Calculated properties

(201)-oriented monoclinic cadmium beryllium sulfide CdBe3S4 surface (#4) | r2SCAN+rVV10 | specific surface energy: 0.7 J/m²
Bi2Mg16Cd7Te23 (P1), (010) surface | DFT-r2SCAN (remark: may be polar) | specific surface energy: 0.3 J/m²
(210)-oriented tetragonal Fe4SiBi2 surface (#140) | DFT-r2SCAN (remark: perhaps lowered by a distortion) | specific surface energy: 0.4 J/m²
LiCu5Mg3Zn4Al4Se16 (P1), (100) surface | DFT-r2SCAN (remark: may be polar) | specific surface energy: 0.5 J/m²
GeSi4H2 (P3m1), (0001) surface | r2SCAN+D4 | specific surface energy: 0.1 J/m²
Sc4Se3SCl4 (Cmm2), (001) surface | r2SCAN+D4 | specific surface energy: 0.1 J/m²
Ti3VReNiO (I41md), (100) surface | DFT-r2SCAN | specific surface energy: 2.9 J/m²
(1-10)-oriented triclinic MnPd15AsS15 surface (#1) | DFT-r2SCAN | specific surface energy: 0.9 J/m²
Cu2GaAlTe4 (I-4), (110) surface | r2SCAN+rVV10 | specific surface energy: 0.5 J/m²
(101)-oriented triclinic tantalum oxide Ta11O2 surface (#1) | DFT-r2SCAN | specific surface energy: 2.3 J/m²
(321)-oriented cubic magnesium gallium selenide Mg4Ga6Se13 surface (#217) | r2SCAN+rVV10 (remark: perhaps lowered by a distortion) | specific surface energy: 0.4 J/m²
(10-10)-oriented hexagonal lanthanum scandium germanide LaScGe surface (#189) | DFT-r2SCAN | specific surface energy: 1.1 J/m²